DFT results

* otherwise adsorbate-free Si(001)(2×1), band of the Si-Si stretch of Si bonded to two Si (mixed with the motion of the slab's own bonds; one mode per cell) at the reacting site after the step SiH2* → Si* + H2(g) (bridging the two atoms of one dimer (Si and Si)), in-plane cell area of 2.4 nm²: PBEsol (remark: not checked against measurements; the product may have lower forms) absolute IR intensity A per cell (E-field perpendicular to the surface) 0.1 km/mol